scandium aluminum nitride (ScAlN₂) [P3m1] was studied in PBE, where its lowest optical-branch frequency at the BZ center (negative for an imaginary mode) equals 203.3 1/cm, its mean electronic dielectric constant ε_∞ equals 5.863, its static refractive index n(0) averaged over directions equals 2.421 and its n_e − n_o equals -0.008.

wurtzite aluminum antimonide ((0001)-plane biaxial strain: +1.5%, cell clamped out of plane) was studied in PBEsol, where its lowest optical-branch frequency at the BZ center (negative for an imaginary mode) equals 45.84 1/cm.

scandium silver titanium oxide (ScAgTi₂O₆) [I4̄2m] was studied in PET-OMat-S (machine-learned potential), where its lowest optical-branch frequency at the BZ center (negative for an imaginary mode) equals -211.2 1/cm.

Within PBE, a sheet of WS2 (+3% uniaxial strain along a shortest lattice vector) is found to have a lowest optical-branch frequency at the BZ center (negative for an imaginary mode) of 279.9 1/cm.

Within WC, strontium bismuth oxide (Sr₃Bi₂O₈) [R3̄m] is found to have a lowest optical-branch frequency at the BZ center (negative for an imaginary mode) of -139.1 1/cm.

cubic perovskite calcium hafnate was studied in r2SCAN, where its lowest optical-branch frequency at the BZ center (negative for an imaginary mode) equals -153.9 1/cm.

Within PET-MAD-S 1.6 (machine-learned potential), Al₂AsSb [P3m1] is found to have a lowest optical-branch frequency at the BZ center (negative for an imaginary mode) of 64.60 1/cm.

Within PET-OMAD-S (machine-learned potential), niobium phosphide (NbP) [P6̄m2] ((0001)-plane biaxial strain: +1.5%, cell clamped out of plane) is found to have a lowest optical-branch frequency at the BZ center (negative for an imaginary mode) of 341.0 1/cm.

Within PBE, copper cadmium gallium sulfide (CuCd₂GaS₄) [I4̄2m] (-2.4% isotropic strain within the (100) plane) is found to have a lowest optical-branch frequency at the BZ center (negative for an imaginary mode) of 60.28 1/cm.

Within PET-MAD-S 1.6 (machine-learned potential), GaInAsBi [R3m] (lattice fixed to that of GaInAsSb) is found to have a lowest optical-branch frequency at the BZ center (negative for an imaginary mode) of 40.72 1/cm.

HgZnSTe [Pmm2] (+1.6% biaxial strain in the (001) plane, other dimensions held) was studied in PBE, where its lowest optical-branch frequency at the BZ center (negative for an imaginary mode) equals 32.49 1/cm.

PtCoSi [F-43m] was studied in MACE-MPA-0 (machine-learned potential), where its lowest optical-branch frequency at the BZ center (negative for an imaginary mode) equals 206.7 1/cm.